Computed values

Calculations on a 6-atom Au cluster on monolayer 1T-SnS2 (unreacted with the surface) with PBEsol (remark: the same calculation in r2SCAN+rVV10 missed its lab check) yield an energy of the heaped or upright form less the flat-lying form of -0.16 eV.

With r2SCAN+rVV10, we obtain for a 1T-PtSe$_2$-monolayer-supported Zn5 cluster (before reaction with the surface) (remark: this method missed its lab check; the flat form isn't level) an energy of the heaped or upright form less the flat-lying form of 0.17 eV.